First-principles data

A Zn atom (bonded to 4 O; 3.17 Å from the defect) at an O vacancy holding two H (charge +2; as one H on metal and a hydroxyl; the missing O was bonded to 1 In, 1 Ga and 2 Zn; nearest metals Ga at 1.9 Å, Zn at 2.1 Å, Zn at 2.5 Å, In at 2.6 Å and Ga at 3.5 Å) in a-InGaZnO$_4$ (cooling rate 3 K/ps) was studied in HSE06 on r2SCAN geometries (remark: such values missed their lab check; a learned potential made the glass; includes a lasting rearrangement of the glass), where its ⁶⁷Zn C_Q equals -33.9 MHz.